calcium and titanium co-doped AlN, rocksalt phase, at 25% and 25% of the cation sites, respectively, fully relaxed, single Al24Ca12Ti12N48 SQS
functional: r2SCAN+rVV10
ECN of Al: 5.0
average length of bonds to Al: 2.038 Å
ECN of Ti: 5.1
average length of bonds to Ti: 2.052 Å
ECN of Ca: 5.8
average length of bonds to Ca: 2.329 Å

Al0.67Sc0.33N:Be,O (layered hexagonal, planarity enforced, Be = 8.33% of cations, O = 8.33% of anions), fully relaxed, single Al28Sc16Be4N44O4 SQS
functional: r2SCAN+rVV10
ECN of Al: 4.4
average length of bonds to Al: 1.957 Å
ECN of Sc: 4.8
average length of bonds to Sc: 2.097 Å
ECN of Be: 3.2
average length of bonds to Be: 1.794 Å

dysprosium-doped wurtzite AlN (33.3% of cation sites), fully relaxed, single Al32Dy16N48 SQS
functional: r2SCAN+rVV10
ECN of Al: 3.9
average length of bonds to Al: 1.922 Å
ECN of Dy: 4.0
average length of bonds to Dy: 2.232 Å
ECN of N: 3.4
average length of bonds to N: 1.966 Å

indium-doped Al0.83Sc0.17N, hexagonal BN-like polymorph with planarity enforced, 16.7% cation-site doping, fully relaxed, single Al32Sc8In8N48 SQS
functional: r2SCAN+rVV10
ECN of Al: 4.3
average length of bonds to Al: 1.966 Å
ECN of In: 4.8
average length of bonds to In: 2.164 Å
ECN of Sc: 4.8
average length of bonds to Sc: 2.107 Å

Mg-Hf co-doped wurtzite AlN with 25% Mg and 25% Hf on the cation sites, fully relaxed, single Al24Mg12Hf12N48 SQS
functional: r2SCAN+rVV10
ECN of Al: 3.9
average length of bonds to Al: 1.905 Å
ECN of Mg: 3.9
average length of bonds to Mg: 2.076 Å
ECN of Hf: 4.0
average length of bonds to Hf: 2.052 Å

Ca-Ta co-doped wurtzite AlN with 25% Ca and 12.5% Ta on the cation sites, fully relaxed, single Al30Ca12Ta6N48 SQS
functional: r2SCAN+rVV10
ECN of Al: 3.8
average length of bonds to Al: 1.908 Å
ECN of Ta: 4.0
average length of bonds to Ta: 1.965 Å
ECN of Ca: 3.9
average length of bonds to Ca: 2.270 Å

Al-doped polar orthorhombic ZrO2 (Pca2₁) with Al on 6.25% of cation sites and charge-compensating vacancies on 1.56% of O sites, (001) film, equibiaxial strain -2%, one SQS realization, cell contents Zr30Al2O63
functional: r2SCAN+rVV10
ECN of Al: 5.2
average length of bonds to Al: 1.905 Å
ECN of Zr: 6.6
average length of bonds to Zr: 2.127 Å
ECN of O: 3.3
average length of bonds to O: 2.109 Å

Zn+Zr co-substituted AlN in the zinc blende structure (cation site fractions: Zn 25%, Zr 25%), fully relaxed, single Al24Zn12Zr12N48 SQS
functional: r2SCAN+rVV10
ECN of Al: 3.9
average length of bonds to Al: 1.903 Å
ECN of Zr: 4.0
average length of bonds to Zr: 2.062 Å
ECN of Zn: 3.9
average length of bonds to Zn: 2.045 Å